Computed values

According to DFT-HSE06, monoclinic Mg3Se2S (Cc) has a lattice thermal conductivity in its best direction at 300 K by the Boltzmann equation in HSE06 of 13.52 W/(m K). According to DFT-HSE06, pyrochlore lanthanum stannate (temperature: 300) has a lattice thermal conductivity in its best direction at 300 K by the Boltzmann equation in HSE06 of 6.53 W/(m K), a mean lattice thermal conductivity with one isotope of each element at 300 K by the Boltzmann equation in HSE06 of 6.57 W/(m K), a share of the heat-carrying phonons' scattering that is by four-phonon collisions at 300 K by the Boltzmann equation in HSE06 of 6.0 %, a free path beyond which half of the heat is carried at 300 K by the Boltzmann equation in HSE06 of 114.2 nm, a lattice thermal conductivity along a at 300 K by the Boltzmann equation in HSE06 of 6.53 W/(m K) and a lattice thermal conductivity along b at 300 K by the Boltzmann equation in HSE06 of 6.53 W/(m K).